DFT results

CrTaNbC3 (Amm2), spins ferromagnetic by PBE => magnetization M 0.37 μB/atom
AlNiCoPt (P4mm) by PBEsol => magnetization M 0.35 μB/atom